Simulation summary

Crystal & Space group & Theory & Formation energy from the elements [eV atom⁻¹] \\
\hline
ScCr₂W₃ & Cm, No. 8 & PBEsol & 0.16 \\